Simulation summary

crystal; symmetry; case; theory; remark; result
C; Fd-3m; recoiling C atom, bonded to 4 C, 184-atom cell at 0 K, kicked about 3° off [110], 37° from pointing at a bonded neighbour, on a line that passes 0.1 Å from the C atom 2.5 Å ahead, one trajectory after a recoil of 61.6 eV; r2SCAN molecular dynamics; -; "E_kin of the PKA at 24.48 fs 2.65 eV; E_kin of the PKA at 35.74 fs 1.10 eV; E_kin of the PKA at 54.3 fs 0.06 eV; E_kin of the PKA at 81.19 fs 0.31 eV; E_kin of the PKA at 121.4 fs 0.75 eV; E_kin of the PKA at 180.97 fs 0.53 eV"
amorphous SiO2 with 4.1 OH per nm²; -; inhibitor layer of hexamethyldisilazane (bound by SiMe3(NHSiMe3) + H* → SiC3H9* + SiC3H11N), 1.45 nm² cell; rev-vdW-DF2//r2SCAN+rVV10; "r2SCAN+rVV10 missed its lab check on layers' densities and losses; one patch of a glass that a learned potential made; the slab has a lower form"; saturation density of molecules, until sites are exhausted or further molecules bind over 0.5 eV more weakly than the first 2.8 molecules per nm²